Simulation summary

L12 FeNi₃ [Pm-3m], -3% uniaxial strain parallel to [110] / r2SCAN+rVV10 / density of states N(E) averaged over approximately E_F ± 0.2 eV 0.579 states/eV per atom / mean carrier speed at the Fermi energy 3.898 10⁵ m/s / DOS spin polarization near E_F -55.28 % / maximum spin magnetic moment on a single atom 3.180 Bohr magnetons / strain energy 10.47 meV/atom / uniaxial stress σ (positive in tension) -10.76 GPa [measured: unstrained Fe0.25Ni0.75 (Pm-3m): ordered moment = 3.1 μB (single crystal, for Fe, 300 K, atomically ordered, neutron scattering)]
Ga₃B₂As₄Sb [Cm] / DFT-PBEsol / density of states N(E) averaged over approximately E_F ± 0.2 eV 0.046 states/eV per atom
AlCuPdIr [F-43m], uniaxially strained by +1% along [110], zero transverse strain / DFT-PBEsol / density of states N(E) averaged over approximately E_F ± 0.2 eV 0.381 states/eV per atom / mean carrier speed at the Fermi energy 5.363 10⁵ m/s / strain energy 1.429 meV/atom / uniaxial stress σ (positive in tension) 3.401 GPa
CrTi₂Mg [P4/mmm] / LAK / density of states N(E) averaged over approximately E_F ± 0.2 eV 0.909 states/eV per atom / mean carrier speed at the Fermi energy 1.827 10⁵ m/s
CoHfP [P-6m2] / DFT-PBEsol / density of states N(E) averaged over approximately E_F ± 0.2 eV 0.569 states/eV per atom / mean carrier speed at the Fermi energy 3.849 10⁵ m/s / G_H 87.24 GPa / modulus of elasticity (Hill average) 228.7 GPa / c11 361.2 GPa / c12 198.2 GPa
Ag₂Zn₃Sr [P6/mmm], using the SrAu₃Ag₂ cell parameters / DFT-PBEsol / density of states N(E) averaged over approximately E_F ± 0.2 eV 0.475 states/eV per atom / directionally averaged bare plasma frequency 6.326 eV / free-carrier plasma energy in the ab plane 6.020 eV / ħω_p,c 6.897 eV / ⟨ρλ⟩ (orientational average) 11.40 10⁻¹⁶ Ω m² / (ρλ)_ab 12.01 10⁻¹⁶ Ω m²
Cu₂NiSc₃ [Cmmm], at 8 GPa / DFT-r2SCAN / density of states N(E) averaged over approximately E_F ± 0.2 eV 0.611 states/eV per atom
ZrHf2CuN [P4/mmm] / DFT-PBEsol / density of states N(E) averaged over approximately E_F ± 0.2 eV 0.468 states/eV per atom / G_H 94.32 GPa / modulus of elasticity (Hill average) 238.2 GPa / c11 345.4 GPa / c12 85.91 GPa / c13 75.53 GPa
Co₂BaSb₂ [I4/mmm] / HISS (remark: doubtful: it relaxed to a cell whose proportions differ from the given one's by over 8%) / density of states N(E) averaged over approximately E_F ± 0.2 eV 0.240 states/eV per atom / DOS spin polarization near E_F -55.04 % / maximum spin magnetic moment on a single atom 1.995 Bohr magnetons
vanadium disilicide [P6₂22], using the HfSi₂ cell parameters / r2SCAN+rVV10 / density of states N(E) averaged over approximately E_F ± 0.2 eV 0.619 states/eV per atom
Au2Ni3 [I4/mmm], at 3 GPa / DFT-r2SCAN / density of states N(E) averaged over approximately E_F ± 0.2 eV 0.962 states/eV per atom / DOS spin polarization near E_F -64.41 % / maximum spin magnetic moment on a single atom 0.697 Bohr magnetons
SnCuZr [P6₃mc], under biaxial strain of +0.5% in the (0001) plane / DFT-PBEsol / density of states N(E) averaged over approximately E_F ± 0.2 eV 0.372 states/eV per atom / strain energy 0.581 meV/atom / average in-plane normal stress (+ tensile, − compressive) 1.164 GPa
Sn₂ZnLa [P4/nmm] / PBEsol+U+SOC / density of states N(E) averaged over approximately E_F ± 0.2 eV 0.435 states/eV per atom
WTiC [P31m] / DFT (LDA) / density of states N(E) averaged over approximately E_F ± 0.2 eV 0.507 states/eV per atom
Co₂ZrP₂ [P-3m1] / DFT-r2SCAN / density of states N(E) averaged over approximately E_F ± 0.2 eV 0.811 states/eV per atom / directionally averaged bare plasma frequency 4.062 eV / free-carrier plasma energy in the ab plane 3.859 eV / ħω_p,c 4.440 eV / ⟨ρλ⟩ (orientational average) 10.03 10⁻¹⁶ Ω m² / (ρλ)_ab 10.75 10⁻¹⁶ Ω m²
Sn₈AuAg [C222], under biaxial strain of +2% in the (100) plane / r2SCAN+SOC (remark: doubtful) / density of states N(E) averaged over approximately E_F ± 0.2 eV 0.426 states/eV per atom / strain energy 5.574 meV/atom
ZnCuRhHf [I-4m2] / SCAN / density of states N(E) averaged over approximately E_F ± 0.2 eV 0.310 states/eV per atom / mean carrier speed at the Fermi energy 3.041 10⁵ m/s
AlAu₃ [R-3m] / DFT-HSE06 / density of states N(E) averaged over approximately E_F ± 0.2 eV 0.236 states/eV per atom
CaY₄Ba [P4/mmm] / DFT-r2SCAN / density of states N(E) averaged over approximately E_F ± 0.2 eV 1.911 states/eV per atom / G_H 8.40 GPa / modulus of elasticity (Hill average) 22.63 GPa / c11 45.70 GPa / c12 6.02 GPa / c13 21.98 GPa
MgAuZn2Se4 [I-42m], +2.4% biaxial strain in the (001) plane / DFT (LDA) / density of states N(E) averaged over approximately E_F ± 0.2 eV 0.667 states/eV per atom
Pb₃Mg₂ [R-3m], under +3.6% shear between [0001] and [11-20] / DFT-r2SCAN (remark: doubtful) / density of states N(E) averaged over approximately E_F ± 0.2 eV 0.448 states/eV per atom
3R-tantalum(IV) sulfide / r2SCAN+D3(BJ) / density of states N(E) averaged over approximately E_F ± 0.2 eV 0.748 states/eV per atom / mean carrier speed at the Fermi energy 2.691 10⁵ m/s
BiGa₂Sr [P4/mmm] / DFT-HSE06 / density of states N(E) averaged over approximately E_F ± 0.2 eV 0.453 states/eV per atom
Bi₂IrLiO₆ [R3], under biaxial strain of -3.6% in the (11-20) plane / mBEEF / density of states N(E) averaged over approximately E_F ± 0.2 eV 0.441 states/eV per atom
Ga₃AgCa [I-4m2], using the CaMgGa₃ cell parameters / r2SCAN+SOC / density of states N(E) averaged over approximately E_F ± 0.2 eV 0.335 states/eV per atom
copper ditelluride [Pnnm] / MS0 / density of states N(E) averaged over approximately E_F ± 0.2 eV 0.564 states/eV per atom
Ga₄Co₃Mn [P4/mmm] / DFT-PBEsol / density of states N(E) averaged over approximately E_F ± 0.2 eV 0.435 states/eV per atom / DOS spin polarization near E_F 0.34 % / maximum spin magnetic moment on a single atom 2.365 Bohr magnetons
PdHfHg [P4/nmm] / optB88-vdW / density of states N(E) averaged over approximately E_F ± 0.2 eV 0.487 states/eV per atom
AgCrHf [P4/nmm], using the HfNbAg cell parameters / mBEEF / density of states N(E) averaged over approximately E_F ± 0.2 eV 0.809 states/eV per atom
ZnCoZrSc [P4mm] / DFT-HSE06 / density of states N(E) averaged over approximately E_F ± 0.2 eV 0.444 states/eV per atom / DOS spin polarization near E_F -8.86 % / G_H 64.33 GPa / modulus of elasticity (Hill average) 158.0 GPa / c11 164.2 GPa / c12 62.81 GPa
Ni₂LaP₂ [I4/mmm], at 6 GPa / r2SCAN+SOC / density of states N(E) averaged over approximately E_F ± 0.2 eV 0.351 states/eV per atom
ScHf₂N [P6₃/mmc], -1.2% uniaxial strain parallel to [11-20] / DFT-HSE06 / density of states N(E) averaged over approximately E_F ± 0.2 eV 0.498 states/eV per atom / strain energy 1.998 meV/atom / uniaxial stress σ (positive in tension) -3.092 GPa